At the r2SCAN level, AuPdSn2 (P-3m1, No. 164) shows a theoretical bandgap of 0.00 eV. According to r2SCAN, Cd3MgO4 (P-43m, No. 215) (under uniaxial strain of -0.75% in the [110] direction) has a theoretical bandgap of 0.85 eV.